{"compound": "TiAl3-type VPd₃", "method": "PBEsol", "density of states within about 0.2 eV of the Fermi energy [states/eV per atom]": 0.834, "avg. Fermi velocity vF [10⁵ m/s]": 2.910, "spin polarization near EF [%]": 20.20, "largest single-site spin moment (m_max) [μB]": 0.337}
{"compound": "CsMg₄PAs₂", "space_group": "P4/mmm, No. 123", "system": "(100) biaxial strain, ε = +2%", "method": "HSE06", "calculated electronic band gap [eV]": 1.99}
{"compound": "ZnHg₅Se₄Te₂", "space_group": "P3m1, No. 156", "method": "PET-OMAD-S (machine-learned potential)", "E_form [eV atom⁻¹]": -0.21}
{"compound": "RbK₂OCl", "space_group": "P4/mbm, No. 127", "method": "MACE-MPA-0+D3(BJ) (machine-learned potential)", "E_form [eV atom⁻¹]": -1.59}
{"compound": "NaCaCdInBr₆", "space_group": "R3, No. 146", "method": "r2SCAN", "lattice parameter along the a axis [Å]": 7.585, "lattice constant c [Å]": 19.31, "crystal density [g/cm^3]": 3.986, "average nearest-neighbour interatomic distance [Å]": 2.864}
{"compound": "AgHg₂BS₄", "space_group": "I4̄, No. 82", "method": "PET-OMat-S (machine-learned potential)", "remark": "without LO-TO splitting", "highest Γ-point phonon frequency [cm⁻¹]": 579}
{"compound": "LaCo₂Ge₂", "space_group": "I4/mmm, No. 139", "method": "r2SCAN", "density of states within about 0.4 eV of the Fermi energy [states/eV per atom]": 0.761}
{"compound": "L12 Ni₃Si", "system": "[110]–[001] shear strain: +4.5%", "method": "WC", "lowest zone-center optical phonon frequency (negative if imaginary) [cm⁻¹]": 206.8}
{"compound": "Ti₂N₂S", "space_group": "I4/mmm, No. 139", "method": "r2SCAN", "hole conductivity effective mass (directional harmonic mean) [m_0]": 0.440}
{"compound": "ZrRh₃B", "space_group": "Pm3̄m, No. 221", "method": "rSCAN", "calculated electronic band gap [eV]": 0.00}
{"compound": "CoAu₅", "space_group": "Cmmm, No. 65", "method": "PET-OMat-S (machine-learned potential)", "remark": "not the ground state; doubtful: it relaxed to a cell whose proportions differ from the given one's by over 8%", "cell volume per atom [Å³ per atom]": 17.0}
{"compound": "Zn₂Sn₂P₃Sb", "space_group": "C2, No. 5", "method": "SG4", "conduction-band effective mass [m_0]": 0.05}
{"compound": "Ba₂AuN", "space_group": "R3m, No. 160", "method": "PBEsol", "E_form [eV atom⁻¹]": -0.55}
{"compound": "Ti6InSn2", "space_group": "P-62m", "method": "HSE12s", "cell volume per atom [Å³ per atom]": 18.7}
{"compound": "As2Sb2S3Te3", "space_group": "R-3m", "method": "HSE06+D3(BJ)", "E_form [eV atom⁻¹]": -0.04}
{"compound": "HgZnTe₂", "space_group": "P4̄m2, No. 115", "method": "r2SCAN", "calculated electronic band gap [eV]": 0.47}